Computed values

Formula, Symmetry, Case, Functional, Result
Sn2ReS2Se4, P3m1, -, rev-vdW-DF2, density of electronic states g(E) within roughly 0.2 eV on either side of the Fermi level 0.431 states/eV per atom
AlGa2As2Sb, P3m1, -, DFT-LDA, average volume per atom 24.1 Å^3/atom
CO2-III, -, external pressure of 4 GPa, r²SCAN+D3(BJ), calculated band gap 7.04 eV
LiMnAs, P4/nmm, on the lattice of CrMnAs, GGA-PBEsol, net spin moment 0.92 μ_B/atom